DFT results

crystal	symmetry	system	functional	remark	result
methylated a-SiO2 (SiOCH model) with 2.8 Si-CH3 and 1.4 OH per nm²	-	tricarbonyl(trimethylenemethane)ruthenium adsorbed on a full inhibitor layer of methanesulfonic acid (bound by MeSO3H + OH* → CH3SO3* + H2O; 0.7 per nm²), 1.45 nm² supercell	HSE06-D3(BJ)//r2SCAN+rVV10	not checked against measurements; one patch of a glass that a learned potential made; the slab may have a lower form	adsorption energy for molecular (undissociated) adsorption, negative if favourable -0.57 eV
the gas-phase dissociative electron attachment e⁻ + Si2H3 → SiHSiH⁻ + H	-	parent molecule: disilenyl radical	B2GP-PLYP-D3(BJ)//ωB97X-D3(BJ)	not checked against measurements	reaction threshold energy from thermochemistry at 0 K 1.11 eV
clean silicon (001) surface with a 2×1 reconstruction	-	reaction SiH4(g) → SiH3* + H* (dissociative adsorption) at neighbouring atoms of two dimers in one row (bare Si and bare Si), 2.36 nm² surface cell	r2SCAN+rVV10	a state with two lone dangling bonds may have a lower, spin-polarized form	Si–Si distance for the bond formed in the reaction, in the product 2.34 angstrom; length of the newly formed H-Si bond in the product 1.49 angstrom
rhombohedral LiNbO3	R3c	interstitial Cr (Cr_i)	HSE06	a lower state may be missing; less sure for a partly filled d or f shell; a charge may not be stable; the host's gap is unsure; the guest may have taken a host atom's site; this method missed its lab check	(+5/+4) CTL above the VBM 0.92 eV; (+5/+4) CTL below the CBM 4.31 eV